cleavage of the SiH(OH)-Si back bond (the Si-Si bond) by aqueous HF and H3O⁺ on an edge of a ten-atom Si cluster capped with H, representing a Si(100) face, associative route in 1 M pre-associated etchant with 3 extra explicit solvent waters | ωB97M-V/SMD//B3LYP-D4 (remark: this method missed its lab check) | Gibbs energy barrier at 25 °C (largest rise from the reactants or any minimum reached first): 94.4 kJ/mol | log10 of the Eyring rate per bond in s⁻¹ (25 °C, 1 mol/L of preassociated etchant): -3.7
aqueous cleavage of the Ga-O bond of [Ga(OH)3-OSi(OH)3]⁻ (a cluster model of a silicate of Ga) by HF with H3O⁺, microsolvated by 3 additional H2O, c(preassociated etchant) = 1 mol/L, entering ligand first adds to the metal center | LC-ωPBE-D3(BJ)/SMD//B3LYP-D4 (remark: this method missed its lab check; the metal has fewer neighbors than in many solids, so may react far more easily than its film; the metal may hold too few waters; ωB97M-V's barriers on metals are below measured ones; forms with a further bridge, which can be much lower, were left out) | Gibbs energy barrier at 25 °C (largest rise from the reactants or any minimum reached first): 26.5 kJ/mol | log10 of the Eyring rate per bond in s⁻¹ (25 °C, 1 mol/L of preassociated etchant): 8.2
aqueous-phase Ge–O bond scission by HF + H3O⁺ in the GeO model cluster Ge(OH)-OGeOH, reactants plus 3 explicit H2O, preformed etchant complex conc. 1 M, associative mechanism, alt. to lowest path found | ωB97M-V/C-PCM//B3LYP-D4 (remark: this method missed its lab check; rough, as a constrained structure stands in for a saddle) | Gibbs energy barrier at 25 °C (largest rise from the reactants or any minimum reached first): 26.9 kJ/mol
aqueous cleavage of the Si-O bond of Si(CH2SiH3)(OH)2-OSiH3 (a cluster model of a low-k film or a silane's monolayer) by water (helped by H3PO4), 3 extra explicit H2O, [etchant] = 1 M, associative pathway | PBE0-D3(BJ)/SMD//B3LYP-D4 (remark: this method missed its lab check) | Gibbs energy barrier at 25 °C (largest rise from the reactants or any minimum reached first): 94.7 kJ/mol | log10 of the Eyring rate per bond in s⁻¹ (25 °C, 1 mol/L of etchant): -3.8
the aqueous cleavage of the Si-O bond of Si(OH)2F-OSi(OH)3 (a cluster model of SiO2) by H3PO4, 4 further explicit waters, etchant at 1 mol/L, an alternative to the lowest path found, associative path | LC-ωPBE-D3(BJ)/SMD//B3LYP-D4 (remark: this method missed its lab check) | Gibbs energy barrier at 25 °C (largest rise from the reactants or any minimum reached first): 61.8 kJ/mol
oxidation of the Si-H bond of Si(OSiH3)(SiH3)2-H by H2SO5 in aqueous solution, Si(OSiH3)(SiH3)2-H modelling native SiOx on Si, 3 more explicit waters, c(etchant) = 1 mol/L, etchant preassembled, oxidation in one step | ωB97M-V/SMD//B3LYP-D4 (remark: this method missed its lab check) | Gibbs energy barrier at 25 °C (largest rise from the reactants or any minimum reached first): 134.1 kJ/mol | log10 of the Eyring rate per bond in s⁻¹ (25 °C, 1 mol/L of preassociated etchant): -10.7
oxidative attack of Br2 on the Cd–Se bond of the Cd(OH)(H2O)2–SeH cluster model of CdSe in water, 1 M etchant, +3 explicit H2O, multi-step oxidation | ωB97M-V/SMD//B3LYP-D4 (remark: this method missed its lab check; rough, as its top isn't a saddle; the metal has fewer neighbors than in many solids, so may react far more easily than its film; the metal may hold too few waters; ωB97M-V's barriers on metals are below measured ones) | Gibbs energy barrier at 25 °C (largest rise from the reactants or any minimum reached first): 11.3 kJ/mol | log10 of the Eyring rate per bond in s⁻¹ (25 °C, 1 mol/L of etchant): 10.8
cleavage of the Si–O bond in Si(CH3)(OH)2-OSiH3, a molecular model of low-k organosilicate glass, by aqueous H3PO4, associative alternative to the lowest reaction path identified, at 1 M etchant with 4 more explicit waters | PBE0-D3(BJ)/SMD//B3LYP-D4 (remark: this method missed its lab check) | Gibbs energy barrier at 25 °C (largest rise from the reactants or any minimum reached first): 77.8 kJ/mol
cleavage of the Si–O bond in the oxynitride cluster model Si(NH2)(OH)2–OSiH3 of silicon oxynitride by F⁻ and NH4⁺ in water, associative route in 1 M pre-associated etchant with 3 extra explicit solvent waters | ωB97M-V/C-PCM//B3LYP-D4 (remark: this method missed its lab check) | Gibbs energy barrier at 25 °C (largest rise from the reactants or any minimum reached first): 56.6 kJ/mol | log10 of the Eyring rate per bond in s⁻¹ (25 °C, 1 mol/L of preassociated etchant): 2.9
wet chemical oxidation of the Si-Si bond in silicon (cluster model SiH(SiH3)2-SiH3) by aqueous HO2⁻, 1 M etchant, +4 explicit H2O, multi-step oxidation | ωB97M-V/SMD//B3LYP-D4 (remark: this method missed its lab check) | Gibbs energy barrier at 25 °C (largest rise from the reactants or any minimum reached first): 51.4 kJ/mol | log10 of the Eyring rate per bond in s⁻¹ (25 °C, 1 mol/L of etchant): 3.8 | log10 of the second-order Eyring rate constant per bond in L mol⁻¹ s⁻¹ (25 °C, dilute limit): 3.8
the aqueous cleavage of the Ge-Si bond of GeH(OH)2-SiH3 (a cluster model of SiGe) by water (helped by NH3), 3 further explicit waters, etchant at 1 mol/L, associative path | LC-ωPBE-D3(BJ)/SMD//B3LYP-D4 (remark: this method missed its lab check; ωB97M-V's barriers for Ge and SiGe are far above those from measured etch rates) | Gibbs energy barrier at 25 °C (largest rise from the reactants or any minimum reached first): 131.9 kJ/mol | log10 of the Eyring rate per bond in s⁻¹ (25 °C, 1 mol/L of etchant): -10.3
Si-Si bond breaking in SiHF-Si by HF2⁻/NH4⁺ in water, edge site, ten-atom Si cage with H termination, (100)-face cluster model, associative route in 1 M pre-associated etchant with 3 extra explicit solvent waters | LC-ωPBE-D3(BJ)/SMD//B3LYP-D4 (remark: this method missed its lab check) | Gibbs energy barrier at 25 °C (largest rise from the reactants or any minimum reached first): 80.3 kJ/mol | log10 of the Eyring rate per bond in s⁻¹ (25 °C, 1 mol/L of preassociated etchant): -1.3
H3PO4-induced splitting of GeH2(OH)-SeGeH3 (GeSe model cluster) at its Ge–Se bond under aqueous conditions, 1 M etchant, +3 explicit H2O, direct reaction, no adduct formed | ωB97M-V/C-PCM//B3LYP-D4 (remark: this method missed its lab check; rough, as its top isn't a saddle) | Gibbs energy barrier at 25 °C (largest rise from the reactants or any minimum reached first): 83.3 kJ/mol | log10 of the Eyring rate per bond in s⁻¹ (25 °C, 1 mol/L of etchant): -1.8
Si-N bond scission by aqueous H3PO4 in Si(NH2)2(OH)-NHSiH3 (a model cluster for Si3N4), 3 extra explicit H2O, [etchant] = 1 M, associative pathway | ωB97M-V/SMD//B3LYP-D4 (remark: this method missed its lab check; probably overstates the barrier, as another protonated group would leave first; ωB97M-V's Si-N barriers are far below those from measured etch rates) | Gibbs energy barrier at 25 °C (largest rise from the reactants or any minimum reached first): 55.2 kJ/mol
Si-N cleavage by F⁻(aq) + NH4⁺(aq) in Si(OH)3-NHSi(OH)3 (SiN cluster model), associative route in 1 M pre-associated etchant with 3 extra explicit solvent waters | r2SCAN-D4/SMD//B3LYP-D4 (remark: this method missed its lab check; ωB97M-V's Si-N barriers are far below those from measured etch rates) | Gibbs energy barrier at 25 °C (largest rise from the reactants or any minimum reached first): 36.9 kJ/mol | log10 of the Eyring rate per bond in s⁻¹ (25 °C, 1 mol/L of preassociated etchant): 6.3
aqueous cleavage of the Zr-O bond of Zr(OH)3-OZr(OH)3 (a cluster model of ZrO2) by oxalic acid, 3 further explicit waters, etchant at 1 mol/L, a second alternative to the lowest path found, a path on which the metal first binds the new group | r2SCAN-D4/SMD//B3LYP-D4 (remark: this method missed its lab check; the vibrations don't confirm a saddle; the metal has fewer neighbors than in many solids, so may react far more easily than its film; the metal may hold too few waters; ωB97M-V's barriers on metals are below measured ones; forms with a further bridge, which can be much lower, were left out) | Gibbs energy barrier at 25 °C (largest rise from the reactants or any minimum reached first): 48.8 kJ/mol